Computed values

| Compound | Symmetry | System | Functional | Result |
|---|---|---|---|---|
| Zr2S2SeTe | - | sheet, on the lattice of Mo2S2SeTe | r2SCAN | electronic density of states near the Fermi level (within about 0.2 eV) 0.709 states/eV per atom |
| TiNbCN | R3m | - | PBEsol | electronic density of states near the Fermi level (within about 0.2 eV) 0.337 states/eV per atom; mean Fermi speed 6.407 10⁵ m/s; directionally averaged bare plasma frequency 6.522 eV; Drude plasma frequency for light polarized in the basal plane 7.094 eV; free-carrier plasma energy in the c direction 5.194 eV; ⟨ρλ⟩ (orientational average) 8.384 10⁻¹⁶ Ω m² |
| InGaCuO4 | R3m | - | revPBE | electronic density of states near the Fermi level (within about 0.2 eV) 0.798 states/eV per atom; maximum local spin moment 0.000 Bohr magnetons |
| In | Im-3m | +1% uniaxial strain along [111] | PBE | electronic density of states near the Fermi level (within about 0.2 eV) 0.469 states/eV per atom; mean Fermi speed 14.51 10⁵ m/s; strain energy 0.124 meV per atom; uniaxial stress (tension positive) 0.224 GPa |